DFT results

According to r²SCAN ΔSCF on r²SCAN+rVV10 geometries, a surface In atom (bonded to 5 O; 4.2 Å below the adsorbate-free surface's top heavy atom) beside reacted SiCl4 (split into Cl3Si (on O) and Cl (on Ga)) on amorphous InGaZnO₄ with 6.9 OH groups/nm² (θ = 0.86 nm⁻²) (remark: its lab check passed, but had no case like this; one small patch, and a learned potential made the glass; the surface is metastable, as it has a lower form; its calibration, in a metal, may not carry over; other products may be lower) has an In 3d5/2 core-electron binding energy (CEBE) from the adsorbate-free substrate's vacuum level on a scale anchored to one measured line of 449.18 eV.